{"formula": "F-43m SiGe containing 7.3×10²⁰ cm⁻³ of In_Ge defects (3.12% of Ge sites)", "case": "neutral dopants arranged periodically in an ordered alloy, fixed undoped r2SCAN cell, without spin-orbit interaction", "xc": "LAK on r²SCAN geometries", "remark": "not checked against measurements", "Fermi level below the valence band edge [eV]": 0.265, "Fermi level below the conduction band edge [eV]": 1.261}
{"formula": "gaseous Si(NsBu2)⁻", "case": "triplet, anion of: (di-sec-butylamido)silicon", "xc": "PBE0-D3(BJ)//ωB97X-D3(BJ)", "remark": "the singlet is spin-contaminated, so the true gap may differ much; a ground state's spin is unsure", "electronic energy of the singlet relative to the triplet [eV]": 0.10}
{"formula": "gas-phase dissociative ionization e⁻ + GeCl2(NHMe2) → GeCl2⁺ + HNMe2 + 2 e⁻", "xc": "ωB97M-V//ωB97X-D3(BJ)", "remark": "not checked against measurements", "thermochemical threshold energy at 0 K [eV]": 11.27}
{"formula": "non-crystalline In–Ga–Zn oxide with [In]:[Ga]:[Zn] = 1:3:6", "case": "O atom (bonded to 1 In, 1 Ga and 2 Zn at 1.86 to 2.35 Å), quenched sample no. 1, free of defects", "xc": "LAK on r²SCAN geometries", "remark": "such values missed their lab check; a learned potential made the glass", "quadrupole coupling C_Q of ¹⁷O [MHz]": -2.76}